First-principles data

With Meep, on r2SCAN, we obtain for Ni$_5$Cu$_6$ [C2/m] a wire-grid extinction ratio at 365 nm of 23.0 dB and a wire-grid transmittance at 365 nm of 66 %.
With Meep, on r2SCAN, we obtain for YAu$_3$Ga$_2$ [C2/m] a wire-grid extinction ratio at 365 nm of 23.7 dB and a wire-grid transmittance at 365 nm of 66 %.
With Meep, on r2SCAN+U with the gap of HSE06, we obtain for CaMoO3 [Pnma] a wire-grid extinction ratio at 365 nm of 5.1 dB and a wire-grid transmittance at 365 nm of 86 %.
Calculations on Sc$_9$Al$_3$O$_2$ [P$\bar{3}$m1] with Meep, on r2SCAN yield a wire-grid extinction ratio at 365 nm of 19.1 dB and a wire-grid transmittance at 365 nm of 63 %.
With Meep, on r2SCAN, we obtain for Au$_2$HfIn [Fm$\bar{3}$m] a wire-grid extinction ratio at 365 nm of 24.9 dB and a wire-grid transmittance at 365 nm of 65 %.
Calculations on Er$_5$Al [P$\bar{6}$2m] with Meep, on r2SCAN+rVV10 yield a wire-grid extinction ratio at 365 nm of 26.1 dB and a wire-grid transmittance at 365 nm of 68 %.
With Meep, on r2SCAN, we obtain for L12 Fe3Ga [Pm-3m] a wire-grid extinction ratio at 365 nm of 23.7 dB and a wire-grid transmittance at 365 nm of 66 %.
Calculations on Ti$_2$GaN MAX phase with Meep, on r2SCAN+rVV10 yield a wire-grid extinction ratio at 365 nm of 24.7 dB and a wire-grid transmittance at 365 nm of 65 %.